At the r2SCAN level, Cu₂FeSnS₄ (copper iron tin sulfide) (I4̄2m, tetragonal) shows a S c-axis RMS displacement at 298 K of 0.094 Å and a root-mean-square displacement of sulfur perpendicular to the c axis at 298 K of 0.099 Å.
At the r2SCAN level, GdLiO₂ (Pnma, orthorhombic) shows an rms displacement u_rms of Li along [100] at T = 298 K of 0.108 Å, an rms displacement u_rms of Li along [010] at T = 298 K of 0.152 Å, a Li c-axis RMS displacement at 298 K of 0.095 Å, an rms displacement u_rms of Gd along [100] at T = 298 K of 0.069 Å, an rms displacement u_rms of Gd along [010] at T = 298 K of 0.063 Å and a Gd c-axis RMS displacement at 298 K of 0.078 Å.
At the r2SCAN level, MgP₂ (P4₃2₁2, tetragonal) shows a Mg c-axis RMS displacement at 298 K of 0.109 Å, a root-mean-square displacement of magnesium perpendicular to the c axis at 298 K of 0.111 Å, a P c-axis RMS displacement at 298 K of 0.104 Å and a root-mean-square displacement of phosphorus perpendicular to the c axis at 298 K of 0.101 Å.
According to r2SCAN, Nd₂MgTiO₆ (neodymium magnesium titanate) (P2₁/c, monoclinic) has an rms displacement u_rms of Nd along [100] at T = 298 K of 0.071 Å, an rms displacement u_rms of Nd along [010] at T = 298 K of 0.070 Å, a Nd c-axis RMS displacement at 298 K of 0.068 Å, an rms displacement u_rms of Mg along [100] at T = 298 K of 0.067 Å, an rms displacement u_rms of Mg along [010] at T = 298 K of 0.067 Å and a Mg c-axis RMS displacement at 298 K of 0.064 Å.
At the r²SCAN+rVV10 level, BiMg₂SbSr (P3m1, trigonal) shows a Sb c-axis RMS displacement at 298 K of 0.098 Å and a root-mean-square displacement of antimony perpendicular to the c axis at 298 K of 0.098 Å.
At the r²SCAN+rVV10 level, TaTe₄ (tantalum tetratelluride) (P4/ncc, tetragonal) shows a Ta c-axis RMS displacement at 298 K of 0.086 Å, a root-mean-square displacement of tantalum perpendicular to the c axis at 298 K of 0.080 Å, a Te c-axis RMS displacement at 298 K of 0.098 Å and a root-mean-square displacement of tellurium perpendicular to the c axis at 298 K of 0.094 Å.
According to r2SCAN, AgBaFS (P4/nmm, tetragonal) has a F c-axis RMS displacement at 298 K of 0.115 Å and a root-mean-square displacement of fluorine perpendicular to the c axis at 298 K of 0.108 Å.
According to r²SCAN+rVV10, MnSe₄Sn (P2/m, monoclinic) has an rms displacement u_rms of Mn along [100] at T = 298 K of 0.085 Å, an rms displacement u_rms of Mn along [010] at T = 298 K of 0.089 Å, a Mn c-axis RMS displacement at 298 K of 0.127 Å, an rms displacement u_rms of Sn along [100] at T = 298 K of 0.090 Å, an rms displacement u_rms of Sn along [010] at T = 298 K of 0.087 Å and a Sn c-axis RMS displacement at 298 K of 0.150 Å.